Computed values

We ran B2GP-PLYP-D3(BJ)//ωB97X-D3(BJ) on the reaction YH2(OH)(g) + e⁻ → YH2(g) + OH⁻(g) (remark: not checked against measurements) and found that its 0 K thermochemical limit for the reaction is 3.90 eV.
When the reaction O-H* + MoF6 → O-MoF5* + HF on model native oxide of W: a-WO3, 4.1 OH nm⁻² (simulation cell cross-section 1.46 nm²) is calculated with rev-vdW-DF2//r2SCAN+rVV10 (remark: r2SCAN+rVV10 missed its lab check on barriers; one patch of a glass that a learned potential made), the surface reaction barrier starting from the adsorbed state is 0.94 eV and the apparent barrier (transition state vs. separated reactants) is 0.55 eV.
We ran r2SCAN+rVV10 on the reaction SiH3Cl(g) → SiH2Cl* + H* (dissociative adsorption) at two bonded surface atoms (bare Ge and bare Ge) on H-terminated Ge(110) except at the reaction site (periodic surface cell, 1.36 nm²) and found that its transition-state interatomic distance of the Si–Ge bond made in the reaction is 2.68 Å, its transition-state interatomic distance of the H–Ge bond made in the reaction is 1.66 Å, its d(Si–H) at the TS (bond cleaved) is 1.79 Å and its lower-bound estimate of the transition structure's imaginary frequency is 134 cm-1.
We ran CCSD(T)//ωB97X-D3(BJ) on the gas-phase reaction e + IrS3 → IrS2 + S⁺ + 2e (remark: not checked against measurements; some of this molecule's thresholds have a large triples correction) and found that its 0 K thermochemical limit for the reaction is 14.04 eV.